Crystal & System & Functional & Remark & Result \\
\hline
acidic hydrolysis of Si(OH)$_{3}$-OH at the Si-O bond by H$_{3}$O⁺ in aqueous solution & 2 further explicit waters, etchant at 1 mol/L, associative path & ωB97M-V/SMD//B3LYP-D4 & this method missed its lab check; probably too high, as the hydronium must stay beside the bond & reactant complex (RC) electronic energy relative to infinitely separated reactants -35.5 kJ mol⁻¹; electronic energy of the first saddle point (Si–O bond formation) measured from the separated reactants 2.1 kJ mol⁻¹; ΔE$_{elec}$ of the intermediate (adduct) vs. separated reactants -3.9 kJ mol⁻¹; electronic energy ΔE$_{el}$ of the second TS (H transfer with rupture of the Si–O bond) referenced to the infinitely separated reactants 4.8 kJ mol⁻¹; electronic energy of the exit-channel complex relative to the separated-reactant asymptote -34.9 kJ mol⁻¹ \\
breaking of the Si-Ge bond in a cluster model of SiGe, Si(GeH$_{3}$)(OH)$_{2}$-GeH$_{3}$, on reaction with HF$_{2}$⁻ in the aqueous phase & 6 further explicit waters, etchant at 1 mol/L, associative path & ωB97M-V/SMD//B3LYP-D4 & this method missed its lab check & reactant complex (RC) electronic energy relative to infinitely separated reactants -35.7 kJ mol⁻¹; electronic energy of the first saddle point (Si–F bond formation) measured from the separated reactants -11.9 kJ mol⁻¹; electronic energy of the first intermediate (adduct) relative to the separated reactants -33.2 kJ mol⁻¹; electronic energy change from the isolated reactants to transition state 2 (Si-Ge bond dissociation) -15.7 kJ mol⁻¹; ΔE$_{elec}$ of INT2 (bond broken, new group on the center) vs. separated reactants -33.5 kJ mol⁻¹; electronic energy of the hydrogen-transfer transition state (TS3) referenced to the infinitely separated reactants -13.1 kJ mol⁻¹ \\
NH$_{3}$-assisted hydrolysis of the Si–O bond in the SiO$_{2}$ cluster model Si(OSiH$_{3}$)$_{3}$-OH in aqueous solution & 3 further explicit waters, etchant at 1 mol/L, associative path & ωB97M-V/SMD//B3LYP-D4 & this method missed its lab check & reactant complex (RC) electronic energy relative to infinitely separated reactants -58.5 kJ mol⁻¹; electronic energy of the first saddle point (Si–O bond formation) measured from the separated reactants -18.3 kJ mol⁻¹; electronic energy of the first intermediate (adduct) relative to the separated reactants -29.1 kJ mol⁻¹; electronic energy of the second transition state (hydrogen transfer) with respect to the isolated reactants -27.4 kJ mol⁻¹; electronic energy of the second reaction intermediate (adduct) measured from the reactants at infinite separation -53.0 kJ mol⁻¹; electronic energy of the hydrogen-transfer transition state (TS3) referenced to the infinitely separated reactants -15.1 kJ mol⁻¹ \\
the aqueous cleavage of the Sn-O bond of Sn(OH)3-OZn(OH)(H2O)2 (a cluster model of an oxide of In, Ga, Zn or Sn, such as IGZO or ITO) by H2O2 (keeping its O-O bond) & 3 further explicit waters, etchant at 1 mol/L, a path on which the metal first binds the new group & ωB97M-V/SMD//B3LYP-D4 & this method missed its lab check; includes the metal's uptake of water; the metal may hold too few waters; forms with a further bridge, which can be much lower, were left out & reactant complex (RC) electronic energy relative to infinitely separated reactants -175.3 kJ mol⁻¹; electronic energy of the first saddle point (Sn–O bond formation) measured from the separated reactants -133.6 kJ mol⁻¹; electronic energy of INT1 (scissile bond intact, new group other than water bound to the metal) relative to the isolated reactants -151.4 kJ mol⁻¹; second-step (2 H transfers) transition-state electronic energy relative to the reactants at infinite separation -123.2 kJ mol⁻¹; E$_{el}$(INT2) − E$_{el}$(separated reactants) with the bond intact and a new non-H2O ligand on the metal -172.9 kJ mol⁻¹; TS3 electronic energy (Sn-O bond breaks, vs. free reactants) -123.7 kJ mol⁻¹ \\
Cd-Te bond breaking by HCl(aq) in CdTe modeled as a Cd(OH)(H$_{2}$O)$_{2}$-TeH cluster & 3 further explicit waters, etchant at 1 mol/L, its parts already together, a path on which the metal first binds the new group & ωB97M-V/SMD//B3LYP-D4 & this method missed its lab check; a structure keeps a stray imaginary mode; includes the metal's uptake of water; the metal may hold too few waters & reactant complex (RC) electronic energy relative to infinitely separated reactants -148.6 kJ mol⁻¹; electronic energy of the first saddle point (Cd–Cl bond formation) measured from the separated reactants -133.9 kJ mol⁻¹; electronic energy of the pre-cleavage intermediate bearing a new non-water ligand on the metal, referenced to the free reactants -165.6 kJ mol⁻¹; electronic energy change from the isolated reactants to transition state 2 (Cd-Te bond dissociation) -102.1 kJ mol⁻¹; electronic energy of the exit-channel complex relative to the separated-reactant asymptote -107.9 kJ mol⁻¹ \\
aqueous cleavage of the Hf-O bond of Hf(OH)$_{3}$-OAl(OH)$_{2}$(H$_{2}$O) (a cluster model of doped or mixed HfO$_{2}$) by HCl & 3 further explicit waters, etchant at 1 mol/L, its parts already together, direct path with no adduct & ωB97M-V/SMD//B3LYP-D4 & this method missed its lab check; includes the metal's uptake of water; the metal may hold too few waters; forms with a further bridge, which can be much lower, were left out & reactant complex (RC) electronic energy relative to infinitely separated reactants -174.9 kJ mol⁻¹; electronic energy of the transition state relative to the separated reactants (Hf-Cl forms and Hf-O breaks) -137.4 kJ/mol; electronic energy of the exit-channel complex relative to the separated-reactant asymptote -165.3 kJ mol⁻¹ \\
breaking of the In-N bond in a cluster model of InN, In(OH)F(H$_{2}$O)-NHIn(OH)$_{2}$(H$_{2}$O), on reaction with OH⁻ in the aqueous phase & 3 further explicit waters, etchant at 1 mol/L, hydrolysis & ωB97M-V/SMD//B3LYP-D4 & this method missed its lab check; includes the metal's uptake of water; the metal may hold too few waters; forms with a further bridge, which can be much lower, were left out & reactant complex (RC) electronic energy relative to infinitely separated reactants -151.0 kJ mol⁻¹; electronic energy of the exit-channel complex relative to the separated-reactant asymptote -150.3 kJ mol⁻¹ \\
reaction in water in which H$_{2}$O$_{2}$, acting with NH$_{3}$, oxidizes the Ge–Si bond of GeH(SiH$_{3}$)$_{2}$-SiH$_{3}$ (a molecular model of SiGe) & 3 further explicit waters, etchant at 1 mol/L, its parts already together, multistep oxidation & ωB97M-V/SMD//B3LYP-D4 & this method missed its lab check & reactant complex (RC) electronic energy relative to infinitely separated reactants -20.6 kJ mol⁻¹; electronic energy of the first saddle point (Si–O bond formation) measured from the separated reactants -5.9 kJ mol⁻¹; bond-intact intermediate electronic energy relative to separated reactants -13.2 kJ mol⁻¹; electronic energy of the second transition state relative to the separated reactants (Ge-O forms, Ge-Si breaks, O-O breaks and 2 H transfers) 14.6 kJ/mol; electronic energy of the exit-channel complex relative to the separated-reactant asymptote -449.1 kJ mol⁻¹ \\
acid-promoted Si-C bond cleavage of SiF$_{3}$-CH$_{2}$OH by H$_{3}$O⁺ in aqueous solution, a cluster model for as-deposited and plasma-treated low-k dielectrics & 3 further explicit waters, etchant at 1 mol/L, associative path & ωB97M-V/SMD//B3LYP-D4 & this method missed its lab check; probably too high, as the hydronium must stay beside the bond & reactant complex (RC) electronic energy relative to infinitely separated reactants -32.6 kJ mol⁻¹; electronic energy of the first transition state (Si–O bond formation with 2 hydrogen transfers) with respect to the isolated reactants 4.5 kJ mol⁻¹; ΔE$_{elec}$ of the intermediate (adduct) vs. separated reactants -28.1 kJ mol⁻¹; electronic energy of the second transition state relative to the separated reactants (Si-O forms, Si-C breaks and H transfer) 100.3 kJ/mol; electronic energy of the exit-channel complex relative to the separated-reactant asymptote -135.3 kJ mol⁻¹ \\
cleavage of the Ge–Ge bond in the Ge cluster model GeH$_{2}$(GeH$_{3}$)-GeH$_{3}$ by aqueous HF$_{2}$⁻ & 4 further explicit waters, etchant at 1 mol/L, direct path with no adduct & ωB97M-V/SMD//B3LYP-D4 & this method missed its lab check & reactant complex (RC) electronic energy relative to infinitely separated reactants -25.2 kJ mol⁻¹; ΔE$_{elec}$ of the intermediate (bond ruptured, new substituent on the central atom) relative to infinitely separated reactants 96.7 kJ mol⁻¹ \\
the aqueous cleavage of the Si-N bond of Si(NH2)2(OH)-NH2 (a cluster model of silicon nitride) by HF with HCl & 3 further explicit waters, etchant at 1 mol/L, its parts already together, associative path & ωB97M-V/SMD//B3LYP-D4 & this method missed its lab check & reactant complex (RC) electronic energy relative to infinitely separated reactants -112.5 kJ mol⁻¹; electronic energy of the first saddle point (Si–O bond formation) measured from the separated reactants -95.8 kJ mol⁻¹; electronic energy of the first intermediate (adduct) relative to the separated reactants -148.4 kJ mol⁻¹; second-step (2 H transfers) transition-state electronic energy relative to the reactants at infinite separation -109.7 kJ mol⁻¹; electronic energy of the second reaction intermediate (adduct) measured from the reactants at infinite separation -182.3 kJ mol⁻¹; electronic energy of the third transition state (2 hydrogen transfers) with respect to the isolated reactants -160.9 kJ mol⁻¹ \\
neutral Si–Ge bond hydrolysis in Si(OH)$_{2}$F–GeH$_{3}$ (SiGe cluster model) in water & 3 further explicit waters, in pure water, associative path & ωB97M-V/SMD//B3LYP-D4 & this method missed its lab check & reactant complex (RC) electronic energy relative to infinitely separated reactants -40.1 kJ mol⁻¹; electronic energy of the first transition state (Si–O bond formation with 2 hydrogen transfers) with respect to the isolated reactants 12.1 kJ mol⁻¹; electronic energy of the first intermediate (adduct) relative to the separated reactants -8.2 kJ mol⁻¹; electronic energy change from the isolated reactants to transition state 2 (Si-Ge bond dissociation) 22.4 kJ mol⁻¹; ΔE$_{elec}$ of INT2 (bond broken, new group on the center) vs. separated reactants 3.3 kJ mol⁻¹; electronic energy of the hydrogen-transfer transition state (TS3) referenced to the infinitely separated reactants 5.1 kJ mol⁻¹ \\
aqueous cleavage of the Sn-O bond of Sn(OH)3-OGa(OH)2(H2O) (a cluster model of an oxide of In, Ga, Zn or Sn, such as IGZO or ITO) by oxalic acid & 3 further explicit waters, etchant at 1 mol/L, a path on which the metal first binds the new group & ωB97M-V/SMD//B3LYP-D4 & this method missed its lab check; includes the metal's uptake of water; the metal may hold too few waters; forms with a further bridge, which can be much lower, were left out & reactant complex (RC) electronic energy relative to infinitely separated reactants -168.9 kJ mol⁻¹; electronic energy of the first saddle point (Sn–O bond formation) measured from the separated reactants -145.7 kJ mol⁻¹; E$_{el}$(TS2, Sn–O forming) − E$_{el}$(separated reactants) -160.8 kJ mol⁻¹; E$_{el}$(INT2) − E$_{el}$(separated reactants) with the bond intact and a new non-H2O ligand on the metal -221.8 kJ mol⁻¹; electronic energy of the exit-channel complex relative to the separated-reactant asymptote -195.6 kJ mol⁻¹ \\
aqueous cleavage of the Ge-O bond of Ge(GeH3)(OH)2-OGeH3 (a cluster model of germanium's native oxide) by H2O2 (keeping its O-O bond) & 3 further explicit waters, etchant at 1 mol/L, associative path & ωB97M-V/SMD//B3LYP-D4 & this method missed its lab check & reactant complex (RC) electronic energy relative to infinitely separated reactants -48.5 kJ mol⁻¹; electronic energy of the first transition state (Ge–O bond formation with 2 hydrogen transfers) with respect to the isolated reactants 16.5 kJ mol⁻¹; electronic energy of the first intermediate (adduct) relative to the separated reactants 9.8 kJ mol⁻¹; electronic energy of the second transition state (hydrogen transfer) with respect to the isolated reactants 12.7 kJ mol⁻¹; electronic energy of the second reaction intermediate (adduct) measured from the reactants at infinite separation -20.0 kJ mol⁻¹; TS3 electronic energy (Ge-O bond breaks, vs. free reactants) -18.1 kJ mol⁻¹ \\
aqueous-phase HF attack that cleaves the Ti–O bond of the Ti-silicate model cluster Ti(OSiH$_{3}$)$_{2}$(OH)-OSiH$_{3}$ & 3 further explicit waters, etchant at 1 mol/L, a path on which the metal first binds the new group & ωB97M-V/SMD//B3LYP-D4 & this method missed its lab check; includes the metal's uptake of water; the metal may hold too few waters; forms with a further bridge, which can be much lower, were left out & reactant complex (RC) electronic energy relative to infinitely separated reactants -80.5 kJ mol⁻¹; TS1 electronic energy relative to infinitely separated reactants (Ti-F bond forming, H transferring) -34.8 kJ mol⁻¹; electronic energy of INT1 (scissile bond intact, new group other than water bound to the metal) relative to the isolated reactants -108.0 kJ mol⁻¹; electronic energy of the second transition state (hydrogen transfer) with respect to the isolated reactants -52.4 kJ mol⁻¹; E$_{el}$(INT2) − E$_{el}$(separated reactants) with the bond intact and a new non-H2O ligand on the metal -87.0 kJ mol⁻¹; TS3 electronic energy (Ti-O bond breaks, vs. free reactants) -59.3 kJ mol⁻¹ \\
the aqueous cleavage of the Si-Ge bond of Si(OH)F2-GeH3 (a cluster model of SiGe) by OH⁻ & 3 further explicit waters, etchant at 1 mol/L, associative path & ωB97M-V/SMD//B3LYP-D4 & this method missed its lab check & reactant complex (RC) electronic energy relative to infinitely separated reactants -101.7 kJ mol⁻¹; electronic energy of the first transition state (Si–O bond formation with 2 hydrogen transfers) with respect to the isolated reactants -48.6 kJ mol⁻¹; electronic energy of the first intermediate (adduct) relative to the separated reactants -131.0 kJ mol⁻¹; electronic energy change from the isolated reactants to transition state 2 (Si-Ge bond dissociation) -94.6 kJ mol⁻¹; ΔE$_{elec}$ of INT2 (bond broken, new group on the center) vs. separated reactants -112.2 kJ mol⁻¹; electronic energy of the hydrogen-transfer transition state (TS3) referenced to the infinitely separated reactants -98.7 kJ mol⁻¹ \\
the aqueous cleavage of the Si-O bond of Si(OSiH3)2(SiH3)-OSiH3 (a cluster model of silicon's native oxide) by H3PO4 & 3 further explicit waters, etchant at 1 mol/L, associative path & ωB97M-V/SMD//B3LYP-D4 & this method missed its lab check & reactant complex (RC) electronic energy relative to infinitely separated reactants -37.3 kJ mol⁻¹; electronic energy of the first saddle point (Si–O bond formation) measured from the separated reactants -11.0 kJ mol⁻¹; ΔE$_{elec}$ of the intermediate (adduct) vs. separated reactants -10.0 kJ mol⁻¹; electronic energy ΔE$_{el}$ of the second TS (H transfer with rupture of the Si–O bond) referenced to the infinitely separated reactants 3.9 kJ mol⁻¹; electronic energy of the exit-channel complex relative to the separated-reactant asymptote -42.1 kJ mol⁻¹ \\
Ge–O bond cleavage in Ge(OGeH$_{3}$)$_{2}$(OH)-OGeH$_{3}$ (a cluster model of GeO$_{2}$) by H$_{2}$O$_{2}$ in aqueous solution with the reagent's O–O bond left intact & 3 further explicit waters, etchant at 1 mol/L, associative path & ωB97M-V/SMD//B3LYP-D4 & this method missed its lab check & reactant complex (RC) electronic energy relative to infinitely separated reactants -52.5 kJ mol⁻¹; electronic energy of the first transition state (Ge–O bond formation with 2 hydrogen transfers) with respect to the isolated reactants -0.5 kJ mol⁻¹; electronic energy of the first intermediate (adduct) relative to the separated reactants -3.6 kJ mol⁻¹; electronic energy of the second transition state (hydrogen transfer) with respect to the isolated reactants 0.2 kJ mol⁻¹; electronic energy of the second reaction intermediate (adduct) measured from the reactants at infinite separation -26.7 kJ mol⁻¹; TS3 electronic energy (Ge-O bond breaks, vs. free reactants) -16.6 kJ mol⁻¹ \\
aqueous etching of the Si-P bond in a Si(OH)$_{3}$-PH$_{2}$ cluster modelling P-doped silicon by anionic OH⁻ & 3 further explicit waters, etchant at 1 mol/L, associative path & ωB97M-V/SMD//B3LYP-D4 & this method missed its lab check & reactant complex (RC) electronic energy relative to infinitely separated reactants -88.3 kJ mol⁻¹; TS1 electronic energy relative to infinitely separated reactants (Si-O bond forming, H transferring) -39.3 kJ mol⁻¹; electronic energy of the first intermediate (adduct) relative to the separated reactants -76.8 kJ mol⁻¹; electronic energy change from the isolated reactants to transition state 2 (Si-P bond dissociation) -74.3 kJ mol⁻¹; ΔE$_{elec}$ of INT2 (bond broken, new group on the center) vs. separated reactants -107.3 kJ mol⁻¹; electronic energy of the hydrogen-transfer transition state (TS3) referenced to the infinitely separated reactants -86.2 kJ mol⁻¹ \\
the aqueous cleavage of the Zr-O bond of Zr(OH)3-OZr(OH)3 (a cluster model of ZrO2) by OH⁻ & 1 further explicit water, etchant at 1 mol/L, hydrolysis & ωB97M-V/SMD//B3LYP-D4 & this method missed its lab check; includes the metal's uptake of water; the metal may hold too few waters; with so few waters the separated reactants lie too high, so the etchant seems too reactive; forms with a further bridge, which can be much lower, were left out & reactant complex (RC) electronic energy relative to infinitely separated reactants -153.4 kJ mol⁻¹; TS electronic energy relative to free reactants (Zr-O bond breaking) -105.8 kJ mol⁻¹; electronic energy of the exit-channel complex relative to the separated-reactant asymptote -105.5 kJ mol⁻¹ \\
the aqueous cleavage of the Si-H bond of SiH(SiH3)2-H (a cluster model of silicon) by HF & no further explicit waters, etchant at 1 mol/L, direct path with no adduct & ωB97M-V/SMD//B3LYP-D4 & this method missed its lab check & reactant complex (RC) electronic energy relative to infinitely separated reactants -4.2 kJ mol⁻¹; electronic energy of the transition state relative to the separated reactants (Si-F forms, Si-H breaks and H transfer) 138.2 kJ/mol; electronic energy of the exit-channel complex relative to the separated-reactant asymptote -74.3 kJ mol⁻¹ \\
the aqueous cleavage of the In-O bond of In(OH)2(H2O)-OSn(OH)3 (a cluster model of an oxide of In, Ga, Zn or Sn, such as IGZO or ITO) by H2O2 (keeping its O-O bond) & 3 further explicit waters, etchant at 1 mol/L, a path on which the metal first binds the new group & ωB97M-V/SMD//B3LYP-D4 & this method missed its lab check; includes the metal's uptake of water; the metal may hold too few waters; forms with a further bridge, which can be much lower, were left out & reactant complex (RC) electronic energy relative to infinitely separated reactants -173.5 kJ mol⁻¹; electronic energy of the pre-cleavage intermediate bearing a new non-water ligand on the metal, referenced to the free reactants -157.9 kJ mol⁻¹; electronic energy change from the isolated reactants to transition state 2 (In-O bond dissociation) -116.3 kJ mol⁻¹ \\
the aqueous cleavage of the Si-N bond of Si(OSiH3)2(NH2)-NHSiH3 (a cluster model of silicon oxynitride) by HF with H3PO4 & 3 further explicit waters, etchant at 1 mol/L, its parts already together, associative path & ωB97M-V/SMD//B3LYP-D4 & this method missed its lab check & reactant complex (RC) electronic energy relative to infinitely separated reactants -65.4 kJ mol⁻¹; electronic energy of the first saddle point (Si–O bond formation) measured from the separated reactants -64.6 kJ mol⁻¹; electronic energy of the first intermediate (adduct) relative to the separated reactants -102.9 kJ mol⁻¹; second-step (2 H transfers) transition-state electronic energy relative to the reactants at infinite separation -70.4 kJ mol⁻¹; electronic energy of the second reaction intermediate (adduct) measured from the reactants at infinite separation -105.3 kJ mol⁻¹; apparent electronic barrier of the third transition state from the separated reactants, Si-F forms and H transfer -79.4 kJ mol⁻¹ \\
acid hydrolysis of the Sc–N bond in the ScN cluster model ScF$_{2}$(H$_{2}$O)-NHSc(OH)$_{2}$(H$_{2}$O) by aqueous H$_{3}$O⁺ & 3 further explicit waters, etchant at 1 mol/L, hydrolysis & ωB97M-V/SMD//B3LYP-D4 & this method missed its lab check; includes the metal's uptake of water; the metal may hold too few waters; forms with a further bridge, which can be much lower, were left out & reactant complex (RC) electronic energy relative to infinitely separated reactants -207.7 kJ mol⁻¹; electronic energy of the transition state relative to the separated reactants (Sc-N breaks and H transfer) -147.9 kJ/mol; electronic energy of the exit-channel complex relative to the separated-reactant asymptote -250.4 kJ mol⁻¹ \\
wet-etch step in which aqueous H$_{3}$O⁺ cleaves the Si-Si bond of the Si cluster model SiH$_{2}$(OH)-SiH$_{3}$ by acid hydrolysis & 3 further explicit waters, etchant at 1 mol/L, direct path with no adduct & ωB97M-V/SMD//B3LYP-D4 & this method missed its lab check; probably too high, as the hydronium must stay beside the bond & reactant complex (RC) electronic energy relative to infinitely separated reactants -30.5 kJ mol⁻¹; electronic energy of the transition state relative to the separated reactants (Si-O forms, Si-Si breaks and 3 H transfers) 89.1 kJ/mol; electronic energy of the exit-channel complex relative to the separated-reactant asymptote -120.0 kJ mol⁻¹ \\
aqueous oxidation of the Si-Ge bond of Si(OH)2-Ge on an edge of a ten-atom cage cut from silicon and capped with H, as on a (100) face, with Si elsewhere (a cluster model of SiGe) by H2O2 & 3 further explicit waters, etchant at 1 mol/L, multistep oxidation & ωB97M-V/SMD//B3LYP-D4 & this method missed its lab check & reactant complex (RC) electronic energy relative to infinitely separated reactants -50.9 kJ mol⁻¹; TS1 electronic energy relative to infinitely separated reactants (Si-O bond forming, H transferring) 3.0 kJ mol⁻¹; electronic energy of the first intermediate (adduct) relative to the separated reactants -2.3 kJ mol⁻¹; second-step (2 H transfers) transition-state electronic energy relative to the reactants at infinite separation 10.5 kJ mol⁻¹; electronic energy of the second reaction intermediate (adduct) measured from the reactants at infinite separation -14.9 kJ mol⁻¹; electronic energy of the third transition state relative to the separated reactants (Ge-O forms, Si-Ge breaks, O-O breaks and 3 H transfers) 25.7 kJ/mol \\
Ge–O rupture in Ge(GeH$_{3}$)$_{2}$(OH)–OGeH$_{3}$ by H$_{3}$PO$_{4}$ in aqueous medium (cluster model, native GeOx) & 3 further explicit waters, etchant at 1 mol/L, associative path & ωB97M-V/SMD//B3LYP-D4 & this method missed its lab check & reactant complex (RC) electronic energy relative to infinitely separated reactants -65.1 kJ mol⁻¹; TS1 electronic energy relative to infinitely separated reactants (Ge-O bond forming, H transferring) -27.3 kJ mol⁻¹; electronic energy of the first intermediate (adduct) relative to the separated reactants -53.0 kJ mol⁻¹; electronic energy of the second transition state (hydrogen transfer) with respect to the isolated reactants -32.9 kJ mol⁻¹; electronic energy of the second reaction intermediate (adduct) measured from the reactants at infinite separation -49.0 kJ mol⁻¹; relative electronic energy of TS3 (Ge-O bond breaking with 2 H transfers) vs. separated reactants -37.0 kJ mol⁻¹ \\
aqueous oxidation of the Si-H bond of SiH3-H by peracetic acid with HF & 3 further explicit waters, etchant at 1 mol/L, its parts already together, one-step oxidation & ωB97M-V/SMD//B3LYP-D4 & this method missed its lab check & reactant complex (RC) electronic energy relative to infinitely separated reactants -12.6 kJ mol⁻¹; electronic energy of the transition state relative to the separated reactants (Si-O forms, H-O forms, Si-H breaks, O-O breaks and 4 H transfers) 100.0 kJ/mol; electronic energy of the exit-channel complex relative to the separated-reactant asymptote -453.0 kJ mol⁻¹ \\
the aqueous cleavage of the Si-C bond of Si(OSiH3)2(OH)-CH3 (a cluster model of a low-k organosilicate) by water (helped by NH3) & 3 further explicit waters, etchant at 1 mol/L, associative path & ωB97M-V/SMD//B3LYP-D4 & this method missed its lab check & reactant complex (RC) electronic energy relative to infinitely separated reactants -49.1 kJ mol⁻¹; TS1 electronic energy relative to infinitely separated reactants (Si-O bond forming, H transferring) 3.8 kJ mol⁻¹; ΔE$_{elec}$ of the intermediate (adduct) vs. separated reactants -21.3 kJ mol⁻¹; electronic energy ΔE$_{el}$ of the second TS (H transfer with rupture of the Si–C bond) referenced to the infinitely separated reactants 99.9 kJ mol⁻¹; electronic energy of the exit-channel complex relative to the separated-reactant asymptote -129.9 kJ mol⁻¹ \\
aqueous Si–Si hydrolysis of the silicon model cluster SiF$_{3}$–Si(OH)$_{3}$ & 3 further explicit waters, in pure water, associative path & ωB97M-V/SMD//B3LYP-D4 & this method missed its lab check & reactant complex (RC) electronic energy relative to infinitely separated reactants -45.0 kJ mol⁻¹; electronic energy of the first transition state (Si–O bond formation with 2 hydrogen transfers) with respect to the isolated reactants -6.8 kJ mol⁻¹; ΔE$_{elec}$ of the intermediate (adduct) vs. separated reactants -55.4 kJ mol⁻¹; SCF energy of TS2 relative to the separated reactants, Si-Si bond rupture with H transfer 33.4 kJ mol⁻¹; electronic energy of the exit-channel complex relative to the separated-reactant asymptote -182.8 kJ mol⁻¹ \\